Computed values

* MgO (P63/mmc), absolute temperature 300 K: DFT-r2SCAN frequency below which heat is carried in 100 nm grains (50%) 255 cm-1, frequency below which heat is carried in 100 nm grains (90%) 402 cm-1
* Cs4Mn2PdF12 (I41/amd), absolute temperature 300 K: r²SCAN+U lattice thermal conductivity (a) 0.79 W/(m K), lattice thermal conductivity (b) 0.79 W/(m K), lattice thermal conductivity (c) 0.57 W/(m K)